Calculated properties

* ordered Mg₀.₇₅Zn₀.₂₅O (Pm3̄m), biaxially strained by -3% in the (001) plane: PBEsol on HSE06 bands with spin–orbit coupling electron mobility averaged over all directions at 300 K 234.2 cm2/V·s, mean mobility of electrons parallel to the strained plane at T = 300 K 244.8 cm2/V·s, electron drift mobility at 300 K, perpendicular to the strain plane 212.9 cm2/V·s